DFT results

Crystal & System & Method & Remark & Bader charge on S at the site of attack [e] & Atoms-in-molecules (AIM) net charge of the leaving sulfur [e] & net Bader charge on the reacting molecule's O [e] & net Bader charge on the transferring H [e] \\
\hline
amorphous GeS2 & reaction S-S + H2O → S-OH + H-S of one molecule with one S-S bond, at one 2.06 Å bond picked for a low transition state, with the attacked S bonded to 1 S and 1 Ge, and the leaving S to 1 S and 1 Ge at an angle of 106° to the bond, at the transition state & r²SCAN+rVV10 & a learned potential made the glass; other bonds change too & -0.16 & -0.75 & -1.23 & 0.61 \\